beta-Si3N4, Ge_Si-V_N complex, on the N site with 3 Si neighbours at a mean 1.74 Å, net spin 0 μB at charge -1 and 1 μB at charge -2, in a metastable form at charge -1; HSE06 (remark: such values missed their lab check); Franck–Condon relaxation energy in charge state -1 after a vertical transition from charge state -2 1.02 eV; HR factor, q = -1, starting at the q = -2 geometry 21; effective phonon frequency ħΩ for charge state -1 in the -1/-2 configuration coordinate diagram 43 meV; Franck–Condon relaxation energy in charge state -2 after a vertical transition from charge state -1 0.93 eV; HR factor, q = -2, starting at the q = -1 geometry 20; effective phonon frequency ħΩ for charge state -2 in the -1/-2 configuration coordinate diagram 39 meV
diamond cubic Si (Fd-3m), Al on Si's site next to Au on Si's site, net spin 2 μB at charge 0 and 1 μB at charge -1; HSE06 (remark: the spin is unsure; such values missed their lab check); Franck–Condon relaxation energy in charge state 0 after a vertical transition from charge state -1 0.14 eV; HR factor, q = 0, starting at the q = -1 geometry 9.4; effective phonon frequency ħΩ for charge state 0 in the 0/-1 configuration coordinate diagram 15 meV; Franck–Condon relaxation energy in charge state -1 after a vertical transition from charge state 0 0.14 eV; HR factor, q = -1, starting at the q = 0 geometry 9.6; effective phonon frequency ħΩ for charge state -1 in the 0/-1 configuration coordinate diagram 15 meV
alpha-quartz SiO2, As_Si-V_O complex, net spin 1 μB at charge +2 and 0 μB at charge +1, in a metastable form at charge +1; r2SCAN (remark: it has rearranged away from the named sites; an unsure charge correction; from an extrapolated curve; such values missed their lab check); Franck–Condon relaxation energy in charge state +2 after a vertical transition from charge state +1 1.02 eV; HR factor, q = +2, starting at the q = +1 geometry 26
InGaZnO4 (P2/m), Ga_Zn-V_O complex, with its cations ordered, on the O site with 3 In + 1 Zn neighbours at a mean 2.12 Å, net spin 0 μB at charge +3 and 1 μB at charge +2; HSE06 (remark: one charge is never the lowest (negative U); the pair isn't bound at some charges; such values missed their lab check); Franck–Condon relaxation energy in charge state +3 after a vertical transition from charge state +2 0.95 eV; HR factor, q = +3, starting at the q = +2 geometry 36; effective phonon frequency ħΩ for charge state +3 in the +3/+2 configuration coordinate diagram 21 meV; effective phonon frequency ħΩ for charge state +2 in the +3/+2 configuration coordinate diagram 20 meV; emission bandwidth at 0 K for hole capture by a center of charge +2 0.44 eV
4H-SiC, Os_Si center, on the quasi-cubic site of Si, net spin 1 μB at charge +1 and 0 μB at charge 0, in a metastable form at charge 0; HISS (remark: such values missed their lab check); Franck–Condon relaxation energy in charge state +1 after a vertical transition from charge state 0 0.27 eV; HR factor, q = +1, starting at the q = 0 geometry 3.3; effective phonon frequency ħΩ for charge state +1 in the +1/0 configuration coordinate diagram 70 meV; Franck–Condon relaxation energy in charge state 0 after a vertical transition from charge state +1 0.27 eV; HR factor, q = 0, starting at the q = +1 geometry 3.3; effective phonon frequency ħΩ for charge state 0 in the +1/0 configuration coordinate diagram 70 meV
diamond (C), Hg_C center, net spin 3 μB at charge +1 and 2 μB at charge 0; HISS (remark: the spin is unsure; such values missed their lab check); Franck–Condon relaxation energy in charge state +1 after a vertical transition from charge state 0 0.16 eV; HR factor, q = +1, starting at the q = 0 geometry 4.1; effective phonon frequency ħΩ for charge state +1 in the +1/0 configuration coordinate diagram 38 meV; Franck–Condon relaxation energy in charge state 0 after a vertical transition from charge state +1 0.16 eV; HR factor, q = 0, starting at the q = +1 geometry 4.0; effective phonon frequency ħΩ for charge state 0 in the +1/0 configuration coordinate diagram 39 meV
α-Al2O3 (R-3c), vacancy of Al, net spin 1 μB at charge -2 and 0 μB at charge -3; HSE06 (remark: such values missed their lab check); Franck–Condon relaxation energy in charge state -2 after a vertical transition from charge state -3 1.03 eV; HR factor, q = -2, starting at the q = -3 geometry 14; effective phonon frequency ħΩ for charge state -2 in the -2/-3 configuration coordinate diagram 59 meV; Franck–Condon relaxation energy in charge state -3 after a vertical transition from charge state -2 1.52 eV; HR factor, q = -3, starting at the q = -2 geometry 21; effective phonon frequency ħΩ for charge state -3 in the -2/-3 configuration coordinate diagram 67 meV
HfZrO4 (Pc), W on Hf's site, net spin 2 μB at charge -2 and 1 μB at charge -3; DD-r2SCAN (remark: one charge is never the lowest (negative U); such values missed their lab check); Franck–Condon relaxation energy in charge state -2 after a vertical transition from charge state -3 1.33 eV; HR factor, q = -2, starting at the q = -3 geometry 58; effective phonon frequency ħΩ for charge state -2 in the -2/-3 configuration coordinate diagram 19 meV; effective phonon frequency ħΩ for charge state -3 in the -2/-3 configuration coordinate diagram 17 meV